Calculated properties

Ni4Pt (space group I4/m), [110] axis strained uniaxially by -1.5% | PBEsol (remark: without LO-TO splitting) | highest-frequency Γ mode without LO–TO splitting 269 cm-1